DFT results

Task: estimate the r2SCAN + spin-orbit coupling result for electron carriers in double perovskite Sr2YNbO6.
Answer: thermoelectric power at 900 K and a carrier density of 1e+18 cm⁻³ -771 uV/K, thermoelectric power at 900 K and a carrier density of 1e+19 cm⁻³ -573 uV/K, thermoelectric power at 900 K and a carrier density of 1e+20 cm⁻³ -377 uV/K and thermoelectric power at 900 K and a carrier density of 1e+21 cm⁻³ -190 uV/K

Task: estimate the r2SCAN result for tetragonal zircon BiVO4 (space group I41/amd).
Answer: fixed-lattice el-ph contribution to dE_g/dT at room temperature -0.57 meV/K, fixed-lattice el-ph contribution to ΔE_g(ZPR) -394 meV and constant-volume vibrational band-gap renormalisation at room temperature -497 meV

Q: What does r2SCAN give for LiUN2 (space group I4_1/amd, tetragonal)?
A: The heat of formation is -1.4 eV per atom.

Task: estimate the r2SCAN result for Sr3Sn2O7 (space group I4/mmm, tetragonal).
Answer: E above hull 14 meV atom⁻¹, E_coh 5.21 eV per atom, density 5.96 g/cc and E_form (SOC) -2.558 eV per atom

Q: What does r2SCAN give for AuAl5S8 (space group F-43m, cubic) (remark: without LO-TO splitting)?
A: The highest-frequency Γ mode without LO–TO splitting is 477 1/cm.

Q: What does r2SCAN+rVV10 and r2SCAN give for La3Cu3Bi4 (space group I-43d, cubic)?
A: The average energy of the polar longitudinal-optic modes is 15 meV.

Q: What does r2SCAN + spin-orbit coupling give for holes in Sr2AgAuO4 (space group C2/m)?
A: The (PF/τ)_max (300 K) is 30 ×10¹⁰ W/(m K² s), the (PF/τ)_max (600 K) is 57 ×10¹⁰ W/(m K² s) and the (PF/τ)_max (900 K) is 71 ×10¹⁰ W/(m K² s).

Q: What does r2SCAN+U give for CaNiF6 (space group R-3)?
A: The E above hull is 0.0 meV atom⁻¹ and the density is 3.46 g/cc.

Q: What does r2SCAN give for MgPd3O6 (space group Cmmm)?
A: The average Mg vibrational frequency ω_av is 236 1/cm, the average Pd vibrational frequency ω_av is 248 1/cm and the average O vibrational frequency ω_av is 501 1/cm.

Task: estimate the r2SCAN+rVV10 and r2SCAN result for SrCaZnAs2 (space group Cmc2_1, orthorhombic).
Answer: Fröhlich α (electrons) 0.702, polaron binding energy E_pol (electron) 18 meV, electron polaron effective mass 0.37 mₑ, Fröhlich coupling constant α for holes 0.759, stabilisation energy of the hole polaron 20 meV and effective mass of the hole polaron 0.63 mₑ

Task: estimate the HSE06 result for PrPt3B (space group P4mm, tetragonal).
Answer: σ_a/τ (undoped, 300 K) 330 ×10¹⁸ per Ω m s, σ_a/τ (undoped, 600 K) 330 ×10¹⁸ per Ω m s, σ_a/τ (undoped, 900 K) 330 ×10¹⁸ per Ω m s, undoped electrical conductivity over relaxation time along the c axis at room temperature 360 ×10¹⁸ per Ω m s, undoped electrical conductivity over relaxation time along the c axis at 600 K 360 ×10¹⁸ per Ω m s and undoped electrical conductivity over relaxation time along the c axis at 900 K 360 ×10¹⁸ per Ω m s

Q: What does r2SCAN give for AgGa5Se8 (space group C2, monoclinic)?
A: The root-mean-square displacement of selenium atoms along a at 298 K is 0.110 Å, the square root of the b-axis mean-square displacement of Se at 298 K is 0.109 Å and the rms thermal displacement of Se atoms parallel to c at 298 K is 0.109 Å.

Q: What does r2SCAN give for Zn3SeS2 (space group Cc, monoclinic)?
A: The root-mean-square displacement of sulfur atoms along a at 298 K is 0.091 Å, the square root of the b-axis mean-square displacement of S at 298 K is 0.091 Å and the rms thermal displacement of S atoms parallel to c at 298 K is 0.093 Å.

Q: What does r2SCAN+U give for Ce2Zr2O7 (space group Fd-3m)?
A: The computed energy gap is 1.8 eV.

Task: estimate the r2SCAN result for Sr2SnO4 (space group P42/ncm) (at 300 K).
Answer: median MFP of heat-carrying phonons 5.0 nm, median group velocity of heat-carrying phonons 2.8 km/s and median lifetime of heat-carrying phonons 2.4 ps

Task: estimate the r2SCAN+rVV10 result for CuPt3O8 (space group R-3m, rhombohedral) (300 K).
Answer: median MFP of heat-carrying phonons 110 nm, median group velocity of heat-carrying phonons 3.0 km/s and median lifetime of heat-carrying phonons 32 ps